When Zr2Pd2Au (Cmcm) is calculated with r²SCAN, the formation energy is -0.71 eV/atom.